Calculated properties

Calculations on thermal ALD of MoSi2 on Si-terminated tetragonal MoSi2(112) from Mo(N(CH3)2)4, then SiH4, then H2 (doses: 10 Pa for 2 s then 100 Pa for 10 s then 100 Pa for 10 s, with 5 s purges) with a mean-field microkinetic model on r²SCAN+rVV10//rev-vdW-DF2 (worse than guessing on published processes) (remark: this model missed its lab check; growth from the precursor alone may be false; the model has no sink for the precursor's carbon, so any that stays limits growth; unlimited, CVD-like growth from an endless supply of gas, with solid Si3N4 favoured) yield a net Mo loading per cycle at T = 300 °C of 19 atoms/nm² and a net Si loading per cycle at T = 300 °C of 37 atoms/nm².
With r2SCAN meta-GGA, we obtain for an O atom (bonded to 1 In and 3 Zn; 2.70 Å from the defect) at interstitial H (charge +1; as a hydroxyl; nearest metals Zn at 2.3 Å, In at 2.5 Å, Zn at 2.7 Å, Zn at 2.7 Å and Zn at 2.8 Å) in amorphous indium zinc oxide with an atomic In:Zn ratio of 1:3 (remark: such values missed their lab check; a learned potential made the glass; includes a lasting rearrangement of the glass) a ¹⁷O NMR quadrupolar coupling parameter C_Q of -0.98 MHz and an electric field gradient asymmetry parameter of 0.40.
Calculations on an O atom (bonded to 2 Ga and 1 Zn; 2.82 Å from the defect) (the higher in coupling of 2 such) at an O vacancy holding one H (charge -1; as H on metal; the missing O was bonded to 2 Ga and 1 Zn; nearest metals Ga at 1.6 Å, Zn at 1.6 Å, Ga at 1.9 Å, Zn at 3.6 Å and Ga at 3.8 Å) in amorphous InGaZnO4 with r2SCAN meta-GGA (remark: such values missed their lab check; a learned potential made the glass; metals trap two of the electrons, and in HSE06 such forms are almost never as stable as charge +1; includes a lasting rearrangement of the glass) yield a ¹⁷O NMR quadrupolar coupling parameter C_Q of 4.94 MHz and an electric field gradient asymmetry parameter of 0.31.
With PBEsol ΔSCF on r²SCAN+rVV10 geometries, we obtain for a surface Ru atom (bonded to 6 Al and 4 Ru, and to Al of the adsorbate; level with the adsorbate-free surface's top heavy atom) beside reacted AlMeCl2 (split into CH3AlCl (on Ru) and Cl (on Al and Ru)) on pristine RuAl (110) facet (coverage 1.00 per nm²) (remark: its lab check passed, but had no case like this; its calibration, in a metal, may not carry over; other products may be lower) a binding energy of the Ru 3d5/2 photoemission line (zero at the Fermi level, calibrated using one measured line) of 278.68 eV.